First-principles data

With r2SCAN, we obtain for trigonal PbZnTe2 (P3m1) a V/N of 36.4 Å³/atom.